Hg2SeTe (space group Pmmn), on the lattice of Sn2SeTe by PBEsol+U+SOC (remark: doubtful) => density of states within about 0.2 eV of the Fermi energy 0.612 states/eV per atom
Ga$_{4}$AlN$_{4}$As (space group I$\bar{4}$m2, no. 119), at 5 gigapascals by HSE => density of states within about 0.2 eV of the Fermi energy 0.049 states/eV per atom
WMoPt$_{2}$Al$_{4}$ (space group Pmmm, no. 47) by r²SCAN => volume 14.9 A^3/atom
Al$_{4}$Sn$_{2}$TeS (space group I$\bar{4}$, no. 82) by GGA-PBEsol => G$_{H}$ 24.22 GPa, Young's modulus (Voigt–Reuss–Hill average) 62.59 GPa, stiffness matrix element C11 70.77 GPa, stiffness matrix element C12 41.77 GPa, stiffness matrix element C13 38.40 GPa
CaHfN2 (space group I41/amd) by GGA-PBEsol => mass density 8.121 g/cc, nearest-neighbor distance averaged over all atoms 2.209 Å, lattice parameter a 4.620 Å, unit-cell parameter c 9.449 Å, average of the 6 shortest interatomic distances from the Ca site 2.396 Å
Rh3PtAl4 (space group P4/mmm) by MACE-MPA-0 (machine-learned potential) => volume 13.8 A^3/atom
RuIr (space group P4/mmm, no. 123) by GGA-PBEsol => volume 13.7 A^3/atom
Ba$_{2}$CaTe$_{3}$ (space group P$\bar{3}$m1, no. 164) by DFT-LDA => calculated smallest valence-to-conduction band gap at the same k-point 1.794 eV
SrSn2TeS2 (space group C2) by RS-DDH => calculated band-gap energy 0.62 eV
La2Ir2Au (space group Immm) by PET-OMat-S (machine-learned potential) => volume 23.0 A^3/atom
Ru$_{2}$Al$_{3}$ (space group P$\bar{3}$m1, no. 164) by MACE-MPA-0 (machine-learned potential) => volume 15.7 A^3/atom
Ba$_{2}$ZnF$_{6}$ (space group P$\bar{3}$m1, no. 164) by r²SCAN => lattice parameter a 5.789 Å, unit-cell parameter c 4.496 Å, mass density 5.779 g/cc, nearest-neighbor distance averaged over all atoms 2.189 Å